DFT results

indium gallium zinc oxide in P2/m, O–Si defect pair (O_{i}–Si_{Ga}), Ga and Zn ordered in rows, charge 0, spin 1/2, about C1 symmetry, nucleus: O with 1 Si at 1.70 Å and 1 Ga at 1.83 Å, 2.02 Å from the atom with the most spin; DD-PBE0 on HSE06 geometries (remark: this charge is never the stable one); isotropic ¹⁷O hyperfine coupling a -70.5 MHz; axial ¹⁷O hyperfine coupling b (A∥ = a + 2b) -71.6 MHz; quadrupole coupling eQVzz/h of ¹⁷O 7.30 MHz; net spin on the atom (in its Voronoi cell) 0.421 electrons
WCl5 adsorbed on H-terminated 4H-SiC(0001), with one H on each top Si atom, intact molecule, surface coverage 1.02 nm^-2; r2SCAN+rVV10; shortest nonbonded distance from adsorbate Cl to surface H 2.96 Å; largest change in W-Cl bond length on adsorption -0.083 Å
MoBr4(ads) on hex. MoSi2(10-11) (Si-term.); rev-vdW-DF2 (remark: the surface itself rearranges); shortest bond from adsorbate Mo to surface Si 2.40 Å; shortest bond from adsorbate Mo to surface Mo 3.20 Å; shortest bond from adsorbate Br to surface Mo 2.62 Å; shortest bond from adsorbate Br to surface Si 2.41 Å; longest Mo-Br bond length within the adsorbate 2.98 Å
surface reaction CCHCHCHO* + O* ⟶ CCHCHCO* + OH* on the W(110) slab; optB88-vdW//rev-vdW-DF2 (remark: the same calculation in rev-vdW-DF2 missed its lab check); activation barrier from the separately adsorbed reactants 1.69 eV
the third transition state in the aqueous cleavage of the Si-As bond of Si(OH)3-AsH2 (a cluster model of arsenic-doped silicon) by water, 3 further explicit waters, in pure water, associative path; at this point: 2 H transfers; ωB97M-V/SMD//B3LYP-D4; intrinsic atomic orbital charge on the central Si 1.96 e; intrinsic atomic orbital charge on the leaving As -0.64 e
B3 aluminium antimonide, aluminum vacancies, defects of charge -3 at 1 × 10²⁰ cm⁻³, no scattering by free electrons or holes; HSE06 (partly with r2SCAN force constants) + T-matrix and Boltzmann transport (remark: the same calculation in r2SCAN missed its lab check on dopants that give free carriers; the defect's scattering is probably a little low; the change in the bonds probably reaches beyond the atoms calculated; from a small supercell, whose images affect the defect strongly; a lower structure may have been missed; this charge state may not be the stable one); lattice thermal conductivity at 300 K (free paths limited by boundaries to 20 nm) 3.86 W/(m K); lattice thermal conductivity at 300 K (free paths limited by boundaries to 100 nm) 6.87 W/(m K); lattice thermal conductivity at 300 K (free paths limited by boundaries to 1000 nm) 11.3 W/(m K)
gas-phase reaction Ti(OMe)4 + H2 → TiH(OMe)3 + MeOH; ωB97M(2)//PBE0-D3(BJ) (remark: not checked against measurements); activation enthalpy at 298 K (one step, from separated reactants) 137.7 kJ/mol
clean (0001) surface of hexagonal La2O3, C atom (in C2H6N; bonded to 3 H and N, and to La of the surface; C-N 1.45 Å, C-surface La 3.11 Å) of the adsorbed product of the step Hf(NMe2)4 → Hf(NMe2)3* + NMe2*, adsorption density 0.83 nm⁻²; HSE06 ΔSCF on r2SCAN+rVV10 geometries (remark: its lab check passed, but had no case like this; the product may have lower forms; a little less sure, as it converged slowly); core-level C 1s binding energy (from the vacuum level of the adsorbate-free surface, calibrated to one measured line) 290.37 eV
gas-phase dissociation Cu(acac)(CO)⁻ → Cu(acac)⁻ + CO, acac: acetylacetonato; ωB97M-V//ωB97X-D3(BJ) (remark: not checked against measurements; the ion is at best metastable); dissociation energy at 0 K 1.07 eV
amorphous In-Ga-O with In:Ga = 2:1, O atom (neighbours In at 2.14 Å (which has 7 O), In at 2.15 Å (5 O), In at 2.21 Å (6 O), In at 2.41 Å (6 O); 2.91 Å from the defect) at an O vacancy holding two H (charge 0; as two H on metals; the missing O was bonded to 4 In; nearest metals In at 2.1 Å, In at 2.2 Å, In at 2.6 Å, In at 2.6 Å and In at 3.5 Å); r2SCAN (remark: not checked against measurements; a learned potential made the glass; with the core hole its sign may differ); initial-state O 1s binding-energy shift (relative to its element's mean in the defect-free film) -0.07 eV; initial-state O 1s binding-energy shift (relative to the same atom without the defect) 0.74 eV
the reaction Mo((CH3)3CN)2(N(CH3)2)2* + O* → Mo((CH3)3CN)2(CH3NCH2)(N(CH3)2)* + OH* on Mo(111); optB88-vdW//rev-vdW-DF2 (remark: the same calculation in rev-vdW-DF2 missed its lab check); activation barrier from the separately adsorbed reactants 0.61 eV
the gas-phase ion-pair formation e⁻ + GaMe2(CH2Ph) → GaMe(CH2Ph)⁺ + CH3⁻ + e⁻; r2SCAN-D4//ωB97X-D3(BJ) (remark: not checked against measurements); thermochemical threshold energy at 0 K 8.92 eV
gas-phase dissociative electron attachment e⁻ + InMe2(NEt2) → InMe(NEt2)⁻ + CH3; r2SCAN-D4//ωB97X-D3(BJ) (remark: not checked against measurements); thermochemical threshold energy at 0 K 0.87 eV
amorphous InGaZnO_x (In/Ga/Zn molar ratio 2/1/1), O atom (neighbours Ga at 1.82 Å (which has 4 O), In at 2.08 Å (5 O), In at 2.23 Å (6 O); 3.39 Å from the defect) at an O vacancy (charge 0; the missing O was bonded to 3 In and 1 Zn; nearest metals Zn at 1.7 Å, In at 1.8 Å, In at 2.2 Å, In at 2.6 Å and Zn at 3.5 Å), spectrum broadened by 1 eV, photon energies calibrated using the experimental ZnO peak; r2SCAN with half a core hole (remark: not checked against measurements; a learned potential made the glass); peak cross-section of the O K-edge absorption (1st of 2 peaks) 1.01 Mb; peak cross-section of the O K-edge absorption (2nd of 2 peaks) 1.06 Mb
zinc blende SiGe in F-43m, Se incorporated on the Si sublattice, ordered phase of the alloy, minimum-energy defect configuration at each q; HSE06 (remark: not checked against measurements); change in formation energy at a hydrostatic volume change of -1.5% (charge +2, Fermi level at the valence band top) 76 meV; change in formation energy at a hydrostatic volume change of +1.5% (charge +2, Fermi level at the valence band top) -75 meV; change in formation energy at -2% biaxial strain in the (001) plane (charge +2, Fermi level at the valence band top) 316 meV; change in formation energy at +2% biaxial strain in the (001) plane (charge +2, Fermi level at the valence band top) 205 meV; change in formation energy at -1% strain under uniaxial stress along [110] (charge +2, Fermi level at the valence band top) 172 meV; change in formation energy at +1% strain under uniaxial stress along [110] (charge +2, Fermi level at the valence band top) 50 meV
gaseous iPr-fmd, name: the neutral radical of the N,N'-diisopropylformamidinato ligand; binary-encounter-Bethe (BEB) theory on Hartree-Fock orbitals with an ωB97M-V threshold (remark: not checked against measurements); total electron-impact ionization cross section at 10 eV 0.0782 Å²; total electron-impact ionization cross section at 12 eV 0.310 Å²; total electron-impact ionization cross section at 15 eV 1.69 Å²; total electron-impact ionization cross section at 20 eV 6.02 Å²; total electron-impact ionization cross section at 30 eV 13.0 Å²; total electron-impact ionization cross section at 50 eV 19.2 Å²
CaZn2Si2 in I4/mmm, relaxed using the r2SCAN functional; r2SCAN + Boltzmann transport with a constant mean free path (remark: this method missed its lab check; a component's sign depends on the scattering that is assumed; the bands' parts of the mean Hall coefficient nearly cancel, so unequal scattering could change even its sign); ordinary weak-field Hall coefficient at 295 K (negative if electron-like) (field along a) 4.80 ×10⁻¹⁰ m³/C; ordinary weak-field Hall coefficient at 295 K (negative if electron-like) (field along c) -2.32 ×10⁻¹⁰ m³/C; ordinary weak-field Hall coefficient at 295 K (negative if electron-like) (averaged over directions) 2.43 ×10⁻¹⁰ m³/C
amorphous In-Ga-Zn oxide (In:Ga:Zn = 1:4:1), Ga atom (neighbours O at 1.84, 1.85, 1.86 and 1.90 Å; nearest metal Ga at 3.13 Å; 3.4 Å from the defect) at interstitial H (charge 0; as a hydroxyl; nearest metals Ga at 2.1 Å, Ga at 2.4 Å, Zn at 2.4 Å, Ga at 2.6 Å and Ga at 3.3 Å); HSE06 on r2SCAN geometries (remark: not checked against measurements; a learned potential made the glass; it may ionize in a larger cell; this method's Ga and In couplings were 30 to 70% too small in two measured radicals; the isotropic part lacks core polarization; this form is never the stable one in HSE06); isotropic ⁶⁹Ga hyperfine coupling 33.3 MHz; principal ⁶⁹Ga hyperfine value (smallest in size) 32.5 MHz; principal ⁶⁹Ga hyperfine value (middle in size) 33.0 MHz; principal ⁶⁹Ga hyperfine value (largest in size) 34.4 MHz
bare Ru(0001), reaction Ru(dmbd)(CO)3 → Ru(dmbd)(CO)2* + CO* (Ru(dmbd)(CO)3 = tricarbonyl(2,3-dimethylbutadiene)ruthenium) at a full inhibitor layer of acetic acid (bound by AcOH → C2H3O2* + ½ H2; 7.6 per nm²), less one molecule per cell,, 1.57 nm² cell; r2SCAN+rVV10 (remark: not checked against measurements; a higher saddle may lie on the way; from a constrained structure, not a true saddle; the inhibitors move aside, over an unknown barrier); transition-state energy (relative to the separated reactants) 1.36 eV; activation barrier (from the adsorbed state) 1.90 eV
outward migration of atomic hydrogen at the silicon-terminated (011) surface of PtSi, axes b < a < c, 1.3 H atoms/nm², from its most stable site up to 2.37 Å deep to that on the surface; BEEF-vdW on rescaled rev-vdW-DF2 geometries (remark: not checked against measurements; a host atom moved far off its site); overall barrier (without zero-point energy) 0.50 eV
amorphous InGaZnO_x (In/Ga/Zn molar ratio 1/1/2), O atom (bonded to 2 In and 2 Zn; 3.17 Å from the defect) at an O vacancy (charge 0; the missing O was bonded to 2 In and 2 Zn; nearest metals Zn at 1.7 Å, In at 1.8 Å, In at 2.5 Å, Zn at 2.6 Å and Zn at 3.5 Å); HSE06 on r2SCAN geometries (remark: such values missed their lab check; a learned potential made the glass; the sign means little, as η is near 1); quadrupole coupling C_Q of ¹⁷O -1.03 MHz
Si(100)-p(2×2) (clean, buckled dimers), Si atom (in F3Si; bonded to 3 F, and to Si of the surface) of reacted SiF4 (split into F3Si (on Si) and F (on Si)), adsorption density 0.85 nm⁻²; r2SCAN ΔSCF on r2SCAN+rVV10 geometries (remark: its lab check passed, but had no case like this; other products may be lower); core-level Si 2p3/2 binding energy (from the vacuum level of the adsorbate-free surface, calibrated to one measured line) 107.93 eV; core-level Si 2p3/2 binding-energy shift (relative to the substrate's own line) 3.69 eV; initial-state part of the Si 2p3/2 shift (relative to the substrate's own line) 1.86 eV; final-state (screening) part of the Si 2p3/2 shift (relative to the substrate's own line) 1.83 eV
tungsten silicide in I4/mmm, C11b structure, (013)[100] shear, all other stress components relaxed; r2SCAN (remark: not checked against measurements); engineering shear strain at the peak stress 19 %
HF-promoted aqueous Si–F hydrolysis in Si(SiH3)3–F (a model cluster for Si after halogen etching), associative attack at 1 molar etchant, with 3 more water molecules included explicitly; PBE0-D3(BJ)/SMD//B3LYP-D4 (remark: this method missed its lab check; no saddle was found, so a constrained structure stands in for it); Gibbs energy of the first transition state relative to the separated reactants (Si-O forms, 25 °C) 65.8 kJ/mol
amorphous Ga2O3, O atom (neighbours Ga at 1.95 Å (which has 3 O), Ga at 1.97 Å (5 O), Ga at 2.00 Å (4 O), Ga at 2.10 Å (5 O); 2.22 Å from the defect) at an O vacancy (charge 0; the missing O was bonded to 3 Ga; nearest metals Ga at 1.6 Å, Ga at 1.6 Å, Ga at 1.9 Å, Ga at 3.4 Å and Ga at 3.5 Å); r2SCAN (remark: such values missed their lab check; a learned potential made the glass); quadrupole coupling C_Q of ¹⁷O -3.36 MHz; field-gradient asymmetry η 0.39
zircon-type hafnium(IV) silicate, P incorporated on the Si sublattice, charge 0, spin 1/2, about C2 symmetry, nucleus: Hf with 8 O at 2.11 to 2.30 Å, 3.01 Å from the atom with the most spin, mean of 2 alike; HSE06 (remark: this charge is never the stable one); net spin on the atom (in its Voronoi cell) 0.006 electrons; net d spin on the atom (in its PAW sphere) 0.006 electrons
3-layer stack of H-MoTe2 in AbA BcB CaC stacking, atomic planes listed from the bottom, A/B/C for anions and a/b/c for cations; optB86b-vdW (remark: not checked against measurements); mean electrostatic potential at layer 2's atoms minus layer 1's (from the bottom) -46.6 mV; mean electrostatic potential at layer 3's atoms minus layer 2's (from the bottom) -63.5 mV
the gas-phase ion-pair formation e⁻ + As(NH2)3 → As(NH2)2⁺ + NH2⁻ + e⁻; B2GP-PLYP-D3(BJ)//ωB97X-D3(BJ) (remark: not checked against measurements); thermochemical threshold energy at 0 K 8.62 eV
hafnium zirconate in Pc, C–C defect pair (C_{O}–C_{O}), polar orthorhombic phase, Hf and Zr in alternate (001) planes, charge -2, on the O site with 2 Hf at 2.12 to 2.24 Å and 2 Zr at 2.15 to 2.26 Å and the O site with 2 Zr at 2.03 to 2.16 Å and 1 Hf at 2.13 Å, atom: C with 1 C at 1.52 Å, 3 Zr at 2.16 to 2.74 Å and 1 Hf at 2.24 Å, part of the defect; r2SCAN ΔSCF (remark: such values missed their lab check); core-level C 1s binding-energy shift (relative to C on O's site at charge -2) 1.79 eV; initial-state part of the C 1s shift (relative to C on O's site at charge -2) 1.82 eV; final-state (screening) part of the C 1s shift (relative to C on O's site at charge -2) -0.03 eV
the aqueous cleavage of the Si-O bond of SiF3-OGe(OH)3 (a cluster model of SiGe's oxide) by HF with H3O⁺, 3 further explicit waters, etchant at 1 mol/L, its parts already together, associative path; ωB97M-V/SMD//B3LYP-D4 (remark: this method missed its lab check); Gibbs energy barrier at 25 °C (largest rise from the reactants or any minimum reached first) 37.9 kJ/mol; log10 of the Eyring rate per bond in s⁻¹ (25 °C, 1 mol/L of preassociated etchant) 6.2
porous carbon-doped oxide (SiCOH) with a methyl-to-silicon ratio of 2:3 (Si27C18O45H54 supercell), one CO2 molecule, at the minimum-energy site of one simulation cell, centre 2.71 Å from the closest atom of the guest-free glass, closest contact O···H = 2.76 Å; r2SCAN on r2SCAN+rVV10 geometries (remark: not checked against measurements; the glass is a bond-switching model); solution energy (from the free gas, negative if bound) -0.23 eV
amorphous Al2O3 with 7.2 OH per 100 Å² of surface, reaction C4H12NOSi* + H2O → C4H13NOSi + OH* at a full inhibitor layer of bis(dimethylamino)dimethylsilane (bound by SiMe2(NMe2)2 + H* → SiC4H12N* + C2H7N; 1.8 per nm²), 1.11 nm² supercell, gas pressure 10 Pa; transition-state theory on rev-vdW-DF2//r2SCAN+rVV10 (remark: r2SCAN+rVV10 missed its lab check on layers' densities and losses; one patch of a glass that a learned potential made; the slab has a lower form); log10 of the net rate per site in s⁻¹, ignoring competing reactions (150 °C) -5.1; log10 of the net rate per site in s⁻¹, ignoring competing reactions (250 °C) -3.9; log10 of the net rate per site in s⁻¹, ignoring competing reactions (350 °C) -3.1; log10 of the net rate per site in s⁻¹, ignoring competing reactions (450 °C) -2.6